DFT results

| Crystal | Space group | System | Theory | Remark | Result | experimental value |
|---|---|---|---|---|---|---|
| OH⁻ formation from HfF3(OH) by gas-phase DEA with loss of neutral HfF3 | - | - | CCSD(T)//ωB97X-D3(BJ) | not checked against measurements | thermodynamic threshold (T = 0 K) 4.04 eV | - |
| EtOH adsorbed on TiN(111), with a full layer of O in the places of the next N | - | coverage 1.08 per nm², intact | vdW-DF2 | not checked against measurements; the slab relaxes otherwise than in r2SCAN+rVV10; an idealized termination | adsorption energy E_ads (negative = exothermic) -1.06 eV | - |
| fluorinated silica glass (SiOF) at 7 at.% F (simulated as Si36F8O68) | - | one HCl molecule, at one cell's bottleneck, in a ring of 8 Si and 8 O atoms, centred 2.35 Å from the nearest atom of the undisturbed glass, closest contact H to O 1.61 Å, at the transition state | r²SCAN+rVV10 | the glass is a bond-switching model | highest harmonic eigenfrequency of the guest with the glass immobilised 2570 cm-1; 2nd highest guest harmonic frequency in the frozen-host approximation 640 cm-1; 3rd highest harmonic frequency of the guest (host atoms fixed) 410 cm-1; 4th highest harmonic vibrational wavenumber of the guest in the rigid glass 240 cm-1; 5th highest harmonic vibrational wavenumber of the guest in the rigid glass 120 cm-1 | - |
| amorphous phase of In-Ga-Zn-O with 4:2:3 cation stoichiometry | - | In atom (neighbours O at 2.07, 2.09, 2.13, 2.20 and 2.29 Å; H at 2.38 Å; nearest metal In at 2.92 Å; 2.38 Å from the defect) at interstitial H (charge 0; as H on metal; nearest metals Zn at 1.7 Å, In at 2.4 Å, Zn at 3.0 Å, In at 3.2 Å and Zn at 3.2 Å) | DFT-r2SCAN | a learned potential made the glass; the structure isn't a minimum in HSE06; this method's Ga and In couplings were 30 to 70% too small in two measured radicals; the isotropic part lacks core polarization; this form is never the stable one in HSE06 | a_iso(¹¹⁵In) -110 MHz; smallest-magnitude principal value of the ¹¹⁵In hyperfine tensor -96.0 MHz; principal ¹¹⁵In hyperfine coupling constant of intermediate magnitude -116 MHz; A_max(¹¹⁵In) (hyperfine principal value of largest magnitude) -118 MHz | - |
| GeEt4 adsorbed on hydroxylated α-Al2O3(0001), with 15.3 bridging OH per nm² | - | coverage 0.73 per nm², intact | r²SCAN+rVV10 | - | shortest nonbonded H···H distance between adsorbate and surface 1.93 Å | - |
| the gas-phase dissociation LuH3⁺ (rearranged) → LuH2 + H⁺ | - | - | ωB97M-V//ωB97X-D3(BJ) | not checked against measurements | fragmentation energy at 0 K 8.85 eV | - |
| isolated neutral Ca–Lu atom pair | - | lowest electronic state found, spin-unrestricted | scalar-relativistic r²SCAN | - | 2M_S at R = 0.7 Å 3; 2M_S at R = 0.8 Å 1; 2M_S at R = 0.9 Å 1; 2M_S at R = 1 Å 1; 2M_S at R = 1.1 Å 1; 2M_S at R = 1.2 Å 3 | - |
| (113)-oriented TiSi2 surface | Fddd, No. 70 | outer planes as cut: Si/Si/Ti/Ti at depths of 0.0/0.6/0.8/1.4 Å, axes: 4.8 × 8.3 × 8.5 Å | optB88-vdW//rev-vdW-DF2 | not checked against measurements | work function φ 4.68 eV | TiSi2 (Fddd): work function = 3.95 eV |
| the aqueous cleavage of the Si-N bond of Si(OPO(OH)2)(OH)2-NHSiH3 (a cluster model of nitride in phosphoric acid) by water (helped by H3PO4) | - | 3 further explicit waters, etchant at 1 mol/L, associative path | ωB97M-V/C-PCM//B3LYP-D4 | this method missed its lab check | G_rel of the reactant complex (RC) at 25 °C, with the infinitely separated reactants set to zero 1.5 kJ mol⁻¹; ΔG‡(TS1) vs. separated reactants (Si–O formation, 25 °C) 23.6 kJ mol⁻¹; free energy of intermediate 1 (adduct) at 25 °C with respect to the separated reactants 1.1 kJ mol⁻¹; relative Gibbs energy of the adduct INT2 (25 °C, separated reactants as zero) 3.6 kJ mol⁻¹; TS3 free energy vs. free reactants (Si-N bond rupture, 25 °C) 10.7 kJ mol⁻¹; relative free energy of the product complex (PC) at 25 °C, with the sum of the isolated reactants set to zero -65.2 kJ mol⁻¹ | - |
| added Ag atom in a-TiSi | - | relaxed from the largest voids, mean over sites | RPBE on r²SCAN geometries | not checked against measurements; a learned potential made the glass | solution energy referenced to bulk Ag 1.19 eV | - |
| amorphous InGaZnO4 of low density (4.75 g/cm³) | - | O atom (bonded to 1 In, 1 Ga and 1 Zn; 3.45 Å from the defect) at interstitial H (charge -1; as a hydroxyl; nearest metals Ga at 2.4 Å, Ga at 2.5 Å, Zn at 2.5 Å, Zn at 3.2 Å and In at 3.4 Å) | DFT-r2SCAN | not checked against measurements; a learned potential made the glass; metals trap two of the electrons, and in HSE06 such forms are almost never as stable as charge +1; includes a lasting rearrangement of the glass; without the cell's charged background, about 0.2 eV higher per unit of positive charge; with the core hole its sign may differ | O 1s BE shift (initial state only) vs. mean O BE of the defect-free film 0.59 eV; initial-state O 1s core-level binding energy shift relative to the same atom in the defect-free structure 0.25 eV | - |
| monolayer GeS in the SnS structure | - | at -4% biaxial strain, in a form with no polar shift, on the polar form's lattice | DFT-r2SCAN | not checked against measurements; the gap closes away from the polar form, so it's sensitive to the k-mesh | energy measured from that of the polar phase 804.61 meV per 4-atom cell | - |
| Ta(CH3NCH2)(N(CH3)2)4 adsorbed on Si-terminated TaSi2(10-12) | - | - | rev-vdW-DF2 | - | d_min(Ta–Si), adsorbate Ta to surface Si 3.28 Å; d_min(C–Si), adsorbate C to surface Si 1.93 Å; d_min(N–Ta), adsorbate N to surface Ta 2.39 Å; d_min(N–Si), adsorbate N to surface Si 1.91 Å; Ta–C bond length in the adsorbate 2.59 Å; longest tantalum-nitrogen bond length in the adsorbate 2.45 Å | - |
| amorphous Ta2O5 surface with an OH density of 4.7 nm⁻² | - | reaction C5H13O2Si* + H2O → C5H14O3Si + H* at a full inhibitor layer of trimethoxy(propyl)silane (bound by Si(nPr)(OMe)3 + H* → SiC5H13O2* + CH4O; 1.6 per nm²), 1.27 nm² cell, gas at 10 Pa | transition-state theory on optB88-vdW//r²SCAN+rVV10 | r2SCAN+rVV10 missed its lab check on layers' densities and losses; one patch of a glass that a learned potential made; other bonds change too; the loss may only thin the layer; the slab has a lower form; with estimated vibrations | lg(r_net / s⁻¹) per site, competing pathways excluded, T = 150 °C -22.4; lg(r_net / s⁻¹) per site, competing pathways excluded, T = 250 °C -18.0; lg(r_net / s⁻¹) per site, competing pathways excluded, T = 350 °C -15.0; lg(r_net / s⁻¹) per site, competing pathways excluded, T = 450 °C -12.8 | - |
| CH3CH(CH2)CH3/IrAl(110), Al/Ir-terminated surface | - | 1.02 nm² cell | RPBE//rev-vdW-DF2 | not checked against measurements | average formation energy per adsorbate with respect to CH4 and H2 gases, 1.0 adsorbates/nm² 3.37 eV; average formation energy per adsorbate with respect to CH4 and H2 gases, 2.0 adsorbates/nm² 3.37 eV; average formation energy per adsorbate with respect to CH4 and H2 gases, 2.9 adsorbates/nm² 3.44 eV; average formation energy per adsorbate with respect to CH4 and H2 gases, 3.9 adsorbates/nm² 3.48 eV; average formation energy per adsorbate with respect to CH4 and H2 gases, 4.9 adsorbates/nm² 4.00 eV; average formation energy per adsorbate with respect to CH4 and H2 gases, 5.9 adsorbates/nm² 4.70 eV | - |
| amorphous phase of In-Ga-Zn-O with 3:1:1 cation stoichiometry | - | O atom (bonded to 3 In; to 4 In without the defect; 2.44 Å from the defect) at an O vacancy holding one H (charge -1; as H on metal; the missing O was bonded to 3 In and 1 Ga; nearest metals Ga at 1.4 Å, In at 2.0 Å, In at 2.5 Å, In at 3.6 Å and Ga at 3.9 Å) | DFT-r2SCAN | not checked against measurements; a learned potential made the glass; metals trap two of the electrons, and in HSE06 such forms are almost never as stable as charge +1; without the cell's charged background, about 0.2 eV higher per unit of positive charge; with the core hole its sign may differ | O 1s BE shift (initial state only) vs. mean O BE of the defect-free film -0.67 eV; initial-state O 1s core-level binding energy shift relative to the same atom in the defect-free structure -0.37 eV | - |
| HfZrO4 | Pc, No. 7 | H–Si defect pair (H_i–Si_Hf), polar orthorhombic phase, Hf and Zr in alternate (001) planes, charge -1, C1 symmetry, local vibrational mode: the 5th highest of 6, mainly a stretch of O-Si | DFT-r2SCAN | its lab check passed, but had no case like this | harmonic vibrational wavenumber 847 cm-1; harmonic frequency with the defect's ²⁸Si replaced by ³⁰Si 840 cm-1; harmonic vibrational frequency with ¹⁸O substituted for ¹⁶O at an O site 1.66 Å from the defect Si atom 817 cm-1 | - |
| amorphous SiO2 surface with an OH density of 4.1 nm⁻² | - | reaction O-SiPh(OMe)2* + H2O → O-SiPh(OH)(OMe)* + MeOH (co-reactant's ligand exchange; following O-H* + SiPh(OMe)3 → O-SiPh(OMe)2* + MeOH; the grafted Si is bonded to one O of the surface), 1.45 nm² cell | r²SCAN+rVV10 | one patch of a glass that a learned potential made | R(Si-O) in the transition-state geometry, new bond 1.79 Å; TS bond distance H-O, shorter of the two bonds formed in the reaction 1.16 Å; TS bond distance H-O, longer of the two bonds formed in the reaction 1.64 Å; transition-state interatomic distance of the O–H bond broken in the reaction, smaller of two values 1.00 Å; TS bond length of the longer of the two O–H bonds that are cleaved 1.22 Å; d(Si–O) at the TS (bond cleaved) 1.83 Å | - |
| amorphous In-Ga-Zn oxide (In:Ga:Zn = 1:2:1) | - | Zn atom (bonded to 5 O; 3.06 Å from the defect) at interstitial H (charge -1; as H on metal; nearest metals Zn at 1.7 Å, Ga at 1.9 Å, Ga at 2.5 Å, Ga at 2.8 Å and Zn at 3.1 Å) | HSE06 on r²SCAN geometries | such values missed their lab check; a learned potential made the glass; usually not the lowest form at this charge; includes a lasting rearrangement of the glass | C_Q(⁶⁷Zn) -19.1 MHz | - |
| dissociative electron attachment to gas-phase GeCl2Br2 yielding GeCl2Br⁻ + Br | - | - | CCSD(T)//ωB97X-D3(BJ) | not checked against measurements | thermodynamic threshold (T = 0 K) -0.68 eV | - |
| solid Ti(C5H5)2Cl2 | - | molecular crystal, space group P-1, 4 formula units per primitive cell, hypothetical packing copied from the Zr analogue | r²SCAN+rVV10//rev-vdW-DF2 | the same calculation in rev-vdW-DF2 missed its lab check on differences between like compounds | magnitude of the static lattice energy (vibrations neglected) 120.5 kJ mol⁻¹; heat of sublimation at 298 K 115.4 kJ mol⁻¹ | - |
| H-terminated Ge(100)-(2×1), one H per surface dimer atom | - | PCl3 adsorbed, 1.28 nm² cell | optB88-vdW//r²SCAN+rVV10 | not checked against measurements | molecular ΔE_ads (negative for binding) -0.41 eV | - |
| monoclinic ZrO2 | P21/c, No. 14 | substitutional Tc on the Zr site, in its lowest form at each charge | DD-r²SCAN | not checked against measurements | relaxation volume at charge +1, Fermi level at the top of the valence band -7.3 Å^3; relaxation volume ΔV_rel of the +1 charge state, Fermi energy at the conduction band edge -6.9 Å^3 | - |
| samarium-doped HfO2 in the polar Pca2_1 phase, Sm on 18.8% of cation sites with compensating V_O on 4.69% of O sites | - | stress-free, one quasi-random Hf26Sm6O61 cell | DFT-HSE06 | not checked against measurements; the polar phase is strongly distorted; 4f levels left out | theoretical VBM–CBM gap (counting any defect levels) 5.42 eV | - |
| Co on the Al site at the (112)[1-10] symmetric tilt grain boundary in θ-CuAl2 | - | most stable site, one solute atom per 0.83 nm² | DFT-r2SCAN | a lower, rearranged form isn't counted | shortest Co–Al interatomic distance involving the solute 2.42 Å; shortest Co–Cu interatomic distance involving the solute 2.54 Å; Hirshfeld magnetic moment of the Co solute 0.00 μB; site volume of the Co solute from Voronoi tessellation 12.3 Å^3 | - |
| bare bixbyite In2O3(111) | - | surface In atom (bonded to 5 O, and to O of the adsorbate; 0.9 Å below the adsorbate-free surface's top heavy atom; one of 2 alike) beside reacted acetylacetone (enol) (split into C5H7O2 (on In) and H (on O)), coverage 0.56 per nm² | HSE06 ΔSCF on r²SCAN+rVV10 geometries | other products may be lower | ΔBE(In 3d5/2) vs. the substrate peak 0.14 eV | - |
| gaseous Si(OH)⁺ | - | singlet, cation of: hydroxosilicon | ωB97X-D3(BJ) | - | zero-point energy 0.358 eV | - |
| gas-phase reaction InEt → InH + C2H4 | - | - | r²SCAN-D4//PBE0-D3(BJ) | not checked against measurements; the saddle lies below the separated products | one-step activation enthalpy at 298 K 84.1 kJ mol⁻¹ | - |
| Si0.5Ge0.5(100)-(2×1), with one F on each dimer atom | - | etch step F2(g) → F (on a further Si) + F (on its neighbour Ge and a further Si), with the surface's Ge-Si parted (the first reaction of F2 near the Ge-Ge back bond of (*Ge)GeF3; once the site has reacted with 2 F2), 1.22 nm² cell | HSE06-D3(BJ)//r²SCAN+rVV10 | not checked against measurements; one random arrangement of the alloy | adsorption energy of the unreacted molecule (negative = exothermic) 0.02 eV; reaction energy with the separated reactants as the zero of energy -5.51 eV | - |
| amorphous phase of In-Ga-Zn-O with 1:3:2 cation stoichiometry | - | In atom (bonded to 5 O at 2.09 to 2.18 Å), defect-free, quenched sample 4 | HSE06 on r²SCAN geometries | such values missed their lab check, which had only other elements; a learned potential made the glass | ¹¹⁵In C_Q -244 MHz | - |
| vapor-phase ligand metathesis of GeCl4 with BH3 giving GeHCl3 and BH2Cl | - | - | ωB97X-D3(BJ) | - | activation entropy ΔS‡ at 298 K and 1 bar for the singlet pathway from isolated reactants -136.0 J/(mol K); ΔZPE‡ (singlet, relative to separated reactants) 13.2 kJ mol⁻¹ | - |
| interstitial carbon near the 4H-SiC(1-100)/SiO2 interface | - | 0.9 Å into the 4H-SiC from interface 1, bonded to 3 C at charge +2, bonded to 3 C + 1 Si at charge -4 | TASK | one site in one model; includes a wider rearrangement of the stack; the defect moves or rebonds away from this site; the same calculation in HSE06 missed its lab check | thermodynamic transition level ε(+2/+1) relative to the 4H-SiC valence band maximum 0.20 eV; thermodynamic transition level ε(+1/0) relative to the 4H-SiC valence band maximum 1.55 eV | - |